Q: What does LDA give for orthorhombic iridium germanide (IrGe) [Pnma, No. 62]?
A: The theoretical VBM–CBM gap is 0.00 eV.
Measurements on it find a band gap of 0 eV (B13, MnP type, a metal, no gap).

Task: estimate the HSE06+D3(BJ) result for monoclinic ordered MoS0.6Se1.4 [Cm, No. 8].
Answer: theoretical VBM–CBM gap 1.39 eV

Task: estimate the PBEsol result for Co2Ga2Sn [P-3m1].
Answer: theoretical VBM–CBM gap 0.00 eV

Task: estimate the BLYP result for the (100) surface of ZrIrPtZn [I-4m2] (8.2 Å film).
Answer: theoretical VBM–CBM gap 0.00 eV

Task: estimate the r2SCAN+D4 result for tetragonal La5As4S (110) [I4/mmm, No. 139] (9.1 Å film).
Answer: theoretical VBM–CBM gap 0.00 eV

Task: estimate the HISS+SOC result for the (11-20) surface of trigonal lanthanum yttrium copper oxide (LaYCu2O4) [P-3m1, No. 164] (5.5 Å film).
Answer: theoretical VBM–CBM gap 3.57 eV

Task: estimate the HSE06 result for monoclinic potassium iron chloride (KFeCl4) [P21/c, No. 14].
Answer: theoretical VBM–CBM gap 3.73 eV

Task: estimate the HISS result for monoclinic ordered PtS0.5Se0.75Te0.75 [Cm, No. 8].
Answer: theoretical VBM–CBM gap 0.00 eV

Q: What does HSE06 give for the (100) surface of monoclinic Ti2Pt3Zn intermetallic [C2/m, No. 12] (4.1 Å film)?
A: The theoretical VBM–CBM gap is 0.00 eV.

Task: estimate the sX-LDA result for a (100) slab of InAl2P2As (about 8 Å thick (on the ordered crystal's own axes)).
Answer: theoretical VBM–CBM gap 1.53 eV

Q: What does HSE06 give for the (010) surface of orthorhombic TiV6Mo5 intermetallic [Cmmm, No. 65] (6.5 Å film)?
A: The theoretical VBM–CBM gap is 0.00 eV.

Task: estimate the HSE06 result for monoclinic ordered In0.2Ga0.8P0.8As0.2 (010) [Cm, No. 8] (3.9 Å film).
Answer: theoretical VBM–CBM gap 2.53 eV